DFT results

When a zero-bias (short-circuit) capacitor with Rh(110) contacts on both sides of a P21/c Hf0.5Zr0.5O2(001) layer (8 cation planes thick, ordered alloy, clamped to the polar phase's lattice, twofold axis a along the polar phase's long axis, fcc Rh strained to fit the film, abrupt single-domain model) is calculated with r2SCAN+rVV10 (remark: the same calculation in HSE06 missed its lab check), the (φ_n,top + φ_n,bottom)/2 is 1.46 eV and the p-type SBH (average of both contacts) is 2.88 eV.